Calculated properties

compound; case; functional; remark; surface energy γ (mean of both faces) [J/m²]; E_rel (reference: bulk monoclinic P21/c) [meV per cation]; magnitude of the vacuum potential step across the slab [eV]
freestanding (112)-oriented tetragonal HfO₂ (P42/nmc) thin film with a thickness of 6 cation layers; clean slab with symmetry constraints, indexed to a 3.6 × 3.6 × 5.2 Å bulk cell; PBEsol on r²SCAN+rVV10 geometries; "not checked against measurements; keeps its phase only while its symmetry is held"; 1.69; 774.1; 0.00